Calculated properties

SrCuGaN (P4/nmm) by DFT-r2SCAN => theoretical band gap 0.00 eV
tetragonal BeMg₃Te₄ (I4̄2m) by DFT-r2SCAN => hole mass (harmonic mean over directions) 0.422 m_e
tetragonal SrAl₂Te₄ (P4/nbm), -3% biaxial strain in the (110) plane, other dimensions held by DFT-r2SCAN => static dielectric constant 10.1
Cu2CdSiS4 (Pc), on the lattice of Cu2ZnSiS4 by DFT-HSE06 => mean distance to the nearest neighbour 2.198 Å, mean distance from the Cd site to its 4 nearest neighbours 2.482 Å
rhombohedral FrBe₂BO₃F₂ (R32), +2% biaxial strain in the (0001) plane by DFT-r2SCAN => lattice constant a 4.553 Å, lattice constant c 21.54 Å, density 4.353 g/cm³, mean distance to the nearest neighbour 1.633 Å, shortest distance from Fr to its first shell of neighbours 3.043 Å, longest distance from Fr to its first shell of neighbours 3.043 Å
monoclinic RbTaSI₄ (C2) by HSE06+D3 => lowest optical phonon at the zone centre (negative if imaginary) 37.12 cm⁻¹
cubic CoSnSi (F4̄3m) by DFT-HSE06 => theoretical band gap 0.00 eV
tetragonal SrNiRuGe₂ (I4̄m2), -3% biaxial strain in the (001) plane by r²SCAN+rVV10 => density of states within about 0.2 eV of the Fermi level 0.305 states/eV per atom, energy relative to the unstrained cell 18.46 meV/atom, mean in-plane stress, positive in tension -5.273 GPa